DFT results

compound; case; theory; remark; change in slab spin moment due to the molecular overlayer (ferromagnetic state) [μB per molecule]
bare Co(0001); ordered monolayer of the sulfonic acid C8H18O3S (R-SO3H → RSO3* + ½ H2, R = octyl), 3.17 molecules per nm², 1 per cell; rev-vdW-DF2; "not checked against measurements; uncertain by about 0.2 μB"; 0.0